DFT results

Crystal  Case  Theory  Remark  Segregation energy from substitutional solution in the RhAl bulk (negative when the solute is bound) [eV]
substitutional Mn on the Al site at the Σ3 (112)[1-10] symmetric tilt grain boundary of CsCl-type RhAl  on the Al site under the strongest compression, 1 solute/0.87 nm²  r2SCAN meta-GGA  not checked against measurements  0.10